Simulation summary

[r2SCAN+U] ScCr2F7 [C2/m]: largest local moment = 2.95 μB, spontaneous magnetization = 0.00 T, lowest energy among non-FM spin configurations, referenced to FM = -100 meV per magnetic atom